We ran r²SCAN on a (11-20) film of Ba2Pt (about 9 Å thick, with Co for the outermost Pt) and found that its WF is 2.08 eV.
When a thin (010)-oriented layer of MnFe3Co (about 8 Å thick (on the ordered crystal's own axes), with Pt for the outermost Mn) is calculated with HSE06 (remark: doubtful), the WF is 4.80 eV.
We ran vdW-DF-C09 on a (11-20)-oriented BaGaAl surface (P-6m2, No. 187) (8.9 Å film) and found that its WF is 2.51 eV.
We ran PBEsol on a (010)-oriented Fe11Si surface (Cmmm, No. 65) (11.8 Å film) and found that its WF is 5.16 eV.
We ran PBEsol on a (110)-oriented NbMoPt4 surface (Pmmm, No. 47) (6.8 Å film) and found that its WF is 5.05 eV.
We ran r²SCAN on the (010) surface of Ba3Ga2Ge2 (Immm) (12.4 Å film) and found that its WF is 3.24 eV.
We ran PBEsol on a (110) film of La2AuCu (about 8 Å thick (on the ordered crystal's own axes), with Pt for the outermost Au) and found that its WF is 3.00 eV.
When a (110)-oriented InSn surface (I41/amd, No. 141) (6.9 Å film) is calculated with HSE06, the WF is 4.07 eV.